Calculated properties

Q: What does GGA-PBE give for a neutral W vacancy defect (Vac_W) (site 2 of 3) in monoclinic TaW3GeSi7 in Cm (36-atom cell)?
A: The D(E) averaged from about 0.4 eV below to about 0.4 eV above E_F is 0.231 states/eV per atom.

Task: estimate the LDA result for a neutral Zr-on-Ti antisite (next to 3 C and 3 N) in Zr2Ti2CN3 in R3m (32-atom cell).
Answer: D(E) averaged from about 0.4 eV below to about 0.4 eV above E_F 0.336 states/eV per atom